r2SCAN+rVV10 run on Ca6PtSb2 (P-62m) finished: closest Ca–Pt contact distance = 3.00 Å, closest Ca–Sb contact distance = 3.18 Å
r2SCAN shifted to the HSE06 gap run on Ta2Ni3S8 (Pbam) finished: n_∞ = 3.52, ε_inf = 12.4, real part of the complex refractive index at 589 nm = 3.48, long-wavelength birefringence = 0.206, birefringence at 589 nm = 0.748, threshold energy for direct absorption of 1 per micrometer = 1.25 eV